| Formula | Space group | Case | Functional | Softest optical mode frequency at q = 0 (negative if unstable) [1/cm] |
|---|---|---|---|---|
| D03 W3Ta | - | - | EAM (force field) | 168.3 |
| PaIr3 | Pm-3m | - | DFT-r2SCAN | 127.3 |
| AlN | - | - | PET-MAD-S 1.6 (machine-learned potential) | 249.1 |
| Al2Ni | I4/mmm, No. 139 | - | PW91 | 200.6 |
| Ru2Nb3N5 | R-3m | - | PET-OMAD-S (machine-learned potential) | 68.51 |
| trigonal Mg3Sb2 | - | [0001] axis strained uniaxially by +0.8% | PET-OMat-S (machine-learned potential) | 71.09 |
| SrAl4 | I4/mmm | -0.8% biaxial strain in the (100) plane | DFT-PBEsol | 57.17 |
| GeO2 | P6422, No. 181 | with the lattice vectors of TiO2 | MACE-MPA-0 (machine-learned potential) | 70.89 |
| NiSi2 | Fm-3m, No. 225 | - | DFT-PBEsol | 313.2 |
| CsAgH4SO5 | Cm | - | MACE-MPA-0 (machine-learned potential) | -100.6 |
| TiHfY2O7 | Cm, No. 8 | - | MACE-MPA-0 (machine-learned potential) | 93.37 |
| rhombohedral Sb | R-3m | at 4.5 GPa | DFT-PBEsol | 70.69 |